Computed values

| crystal | symmetry | case | functional | remark | result |
|---|---|---|---|---|---|
| AuMgPtTa | P4mm | - | PBEsol | - | formation energy -0.5 eV atom⁻¹ |
| FeGePb | Ima2 | - | r²SCAN | - | electronic density of states near the Fermi level (within about 0.4 eV) 0.625 states/eV per atom; spin polarisation near the Fermi level -34.53 %; largest local magnetic moment (spin contribution) 2.812 Bohr magnetons |
| Ag2Cu7 | P-31m | - | PBEsol | - | C33 250.4 GPa; C44 49.18 GPa; Poisson's ratio (Voigt–Reuss–Hill average) 0.356; polycrystalline longitudinal elastic wave velocity v_l 4.734 km/s; transverse elastic wave velocity in the polycrystal 2.236 km/s; Debye temperature Θ_D from the average sound velocity 321.6 K |
| AlGeMn2 | P4/mmm | - | MACE-MPA-0 (machine-learned potential) | - | average volume per atom 13 A^3/atom |
| AgY4Zn | P4/mmm | - | PBEsol | - | average volume per atom 25 A^3/atom |
| Ag3Se4V | Imm2 | - | vdW-DF-cx | - | net magnetization 0.1 μB per atom |
| BeHg3S2Te2 | R3m | - | MACE-MPA-0 (machine-learned potential) | without LO-TO splitting | highest optical phonon frequency at Γ 499 1/cm |
| Cu2HgSe2SnTe2 | P1 | P1 order with 67% unlike pairs | r²SCAN | - | average volume per atom 27 A^3/atom |
| Hf2NiPdSi4 | Pm | - | PET-OMat-S (machine-learned potential) | - | bulk elastic modulus 135 GPa |
| Co4CuMo | I422 | - | EAM (force field) | - | softest optical mode frequency at q = 0 (negative if unstable) -83.12 1/cm |
| AlTi4W5 | P4/mmm | - | r²SCAN | doubtful | G_VRH 49.31 GPa; isotropic Young's modulus in the Voigt–Reuss–Hill (VRH) scheme 136.7 GPa; C11 241.9 GPa; C13 176.1 GPa; C33 284.0 GPa; Poisson's ratio (Voigt–Reuss–Hill average) 0.386 |
| Br6CdSi | R-3 | - | PET-MAD-S 1.6 (machine-learned potential) | - | formation energy -0.8 eV atom⁻¹ |
| ordered In0.4Ga0.6P | Cm | +1.2% uniaxial strain along [010] | HSE06 | - | longest center-to-vertex distance in the P coordination polyhedron 2.546 Å; strain averaged over the two transverse directions -0.286 % |
| In2Ga2BN5 | R3m | - | r²SCAN | - | theoretical density 6.223 g/cm3; average distance from each atom to its closest neighbor 1.863 Å; a-axis length 3.230 Å; c-axis lattice parameter 39.87 Å; mean radius of the first coordination shell around the nitrogen site 1.973 Å |
| Sn2Ti | Fddd | - | BLYP | doubtful: it includes the strain energy of another functional's geometry | formation energy 0.0 eV atom⁻¹ |
| BeCdHgSe3 | P3m1 | +1% biaxial strain in the (0001) plane | r²SCAN | - | CBM effective mass 0.09 m₀ |
| CHf2Tl MAX phase | - | - | PBEsol | - | average volume per atom 17 A^3/atom |
| MgNSc2 | P63/mmc | - | PBEsol | - | formation energy -1.1 eV atom⁻¹ |
| CuLi2S4Sb | Pc | +2% biaxial strain in the (001) plane | PBEsol | - | average volume per atom 21 A^3/atom |
| Ni3Pt4Ru | I4/mmm | - | HSE06 | doubtful | average volume per atom 14 A^3/atom |
| AgAu6In2 | C2/m | - | LDA | doubtful: it includes the strain energy of another functional's geometry | formation energy -0.1 eV atom⁻¹ |
| GaLi2MnSe4 | P2/m | on the lattice of Li2ScMnSe4 | PBEsol | - | electronic density of states near the Fermi level (within about 0.2 eV) 0.250 states/eV per atom; spin polarisation near the Fermi level 44.37 %; largest local magnetic moment (spin contribution) 3.445 Bohr magnetons |
| CdSnSTe | Cm | at 1.5 GPa | HSE06 | - | calculated bandgap energy 0.0 eV |
| GeSe3Sn2Te | P1 | P1 order with 42% unlike pairs | LDA | doubtful: it includes the strain energy of another functional's geometry | formation energy -0.2 eV atom⁻¹ |
| HKNaP | P3m1 | - | r²SCAN | - | CBM effective mass 0.31 m₀ |
| Ru2AgCu5 | P3m1 | -1.5% uniaxial strain along [0001] | r²SCAN | - | reflectivity at 589 nm 67.03 %; index of refraction n for 589 nm light 2.449; optical extinction coefficient at a wavelength of 589 nm 4.221; index of refraction n for 193 nm light 1.052; optical extinction coefficient at a wavelength of 193 nm 1.866 |
| MoNb | C2/m | - | HSE06 | - | bulk elastic modulus 231 GPa |
| HgSe3Te3Zn5 | P3m1 | +4.5% shear strain between [11-20] and [1-100] | PET-MAD-S 1.6 (machine-learned potential) | - | ΔE vs. the undeformed cell 3.824 meV/atom; shear stress 1.005 GPa |
| Ge3MoV4 | I4/mcm | - | PBEsol | - | softest optical mode frequency at q = 0 (negative if unstable) 97.99 1/cm |
| CrCsO2 | Fd-3m | - | r²SCAN | - | calculated bandgap energy 0.0 eV |
| Br2I2Ti | Cmmm | +3.6% shear strain between [001] and [100] | rev-vdW-DF2 | doubtful: the gap is so narrow that the bands may be inverted | hole conductivity effective mass (directional harmonic mean) 1.202 m₀ |
| Sb2SeSr4 | I4/mmm | - | SevenNet-l3i5 (machine-learned potential) | - | formation energy -1.2 eV atom⁻¹ |